- RbBaAs in F-43m: PET-OMAD-S (machine-learned potential) (remark: without LO-TO splitting) highest phonon wavenumber at q = 0 (without LO–TO splitting) 116 1/cm
- Ti6SnSb2 in P-62m: DFT (PBEsol) (remark: without LO-TO splitting) highest phonon wavenumber at q = 0 (without LO–TO splitting) 315 1/cm
- PbZn3TeSe3 in Pm: HISS (remark: without LO-TO splitting) highest phonon wavenumber at q = 0 (without LO–TO splitting) 228 1/cm
- KAlO2 in P-3m1: DFT (r2SCAN) (remark: without LO-TO splitting) highest phonon wavenumber at q = 0 (without LO–TO splitting) 652 1/cm
- InAl2GaAs2Sb2 in Pm: DFT (PBEsol) (remark: without LO-TO splitting) highest phonon wavenumber at q = 0 (without LO–TO splitting) 350 1/cm
- VSiO2 in R-3m: hybrid DFT (HSE06) (remark: doubtful: the run may have ended in a false, metastable or unconverged electronic or spin state; without LO-TO splitting) highest phonon wavenumber at q = 0 (without LO–TO splitting) 694 1/cm
- CuMnAs in P4/nmm, (001)-plane biaxial strain: -2%: CHGNet 0.3.0 (machine-learned potential) (remark: not the ground state; without LO-TO splitting) highest phonon wavenumber at q = 0 (without LO–TO splitting) 198 1/cm
- VSi in P213: hybrid DFT (HSE06) (remark: without LO-TO splitting) highest phonon wavenumber at q = 0 (without LO–TO splitting) 481 1/cm
- FeAs2 (iron diarsenide) in I4/mcm: HISS (remark: without LO-TO splitting) highest phonon wavenumber at q = 0 (without LO–TO splitting) 277 1/cm
- Sc2GaN3 in C2/m: DFT (r2SCAN) (remark: without LO-TO splitting) highest phonon wavenumber at q = 0 (without LO–TO splitting) 706 1/cm
- NiAs-type aluminium phosphide, under 4 GPa: DFT (PBEsol) (remark: without LO-TO splitting) highest phonon wavenumber at q = 0 (without LO–TO splitting) 452 1/cm
- LaZn2Al2 in I4/mmm: hybrid DFT (HSE06) (remark: without LO-TO splitting) highest phonon wavenumber at q = 0 (without LO–TO splitting) 259 1/cm
- Mn8N in Fm-3m: MACE-MPA-0 (machine-learned potential) (remark: without LO-TO splitting) highest phonon wavenumber at q = 0 (without LO–TO splitting) 544 1/cm
- KTlH2F4 in I422: PET-MAD-S 1.6 (machine-learned potential) (remark: without LO-TO splitting) highest phonon wavenumber at q = 0 (without LO–TO splitting) 1471 1/cm
- CaLa2Cd3 in P4/mmm, in the unit cell of CaLa2Zn3: DFT (PBEsol) (remark: without LO-TO splitting) highest phonon wavenumber at q = 0 (without LO–TO splitting) 194 1/cm
- CuCdAs in P63mc: hybrid DFT (HSE06) (remark: without LO-TO splitting) highest phonon wavenumber at q = 0 (without LO–TO splitting) 200 1/cm
- YCoAl2 in Cmcm, +1.5% uniaxial strain along [100], other dimensions held: hybrid DFT (HSE06) (remark: without LO-TO splitting) highest phonon wavenumber at q = 0 (without LO–TO splitting) 337 1/cm
- Nb2Pd in I4/mcm, (001)-plane biaxial strain: -2.4%: DFT (r2SCAN) (remark: without LO-TO splitting) highest phonon wavenumber at q = 0 (without LO–TO splitting) 287 1/cm
- Pb2CaAsBr2Cl in P4/mmm, in the unit cell of Pb2CaSbBr2Cl: PET-OMAD-S (machine-learned potential) (remark: without LO-TO splitting) highest phonon wavenumber at q = 0 (without LO–TO splitting) 127 1/cm
- CsNaSe in P-6m2: DFT (PBEsol) (remark: without LO-TO splitting) highest phonon wavenumber at q = 0 (without LO–TO splitting) 214 1/cm
- Pb2BiNbO6 in R3, in the unit cell of Sn2BiNbO6: r2SCAN+rVV10 (remark: without LO-TO splitting) highest phonon wavenumber at q = 0 (without LO–TO splitting) 724 1/cm
- HfV2SiC4 in P3m1, in the unit cell of HfCr2SiC4: DFT (r2SCAN) (remark: without LO-TO splitting) highest phonon wavenumber at q = 0 (without LO–TO splitting) 761 1/cm
- Cu3InAl2 in P4/mmm: DFT (PBEsol) (remark: without LO-TO splitting) highest phonon wavenumber at q = 0 (without LO–TO splitting) 299 1/cm
- Cs2ThAu2Te4 in C2/m: DFT (r2SCAN) (remark: without LO-TO splitting) highest phonon wavenumber at q = 0 (without LO–TO splitting) 151 1/cm